Fe$_{2}$La$_{2}$O$_{3}$S$_{2}$ (I4/mmm) by HSE06 hybrid DFT -> volume 16.4 Å³/atom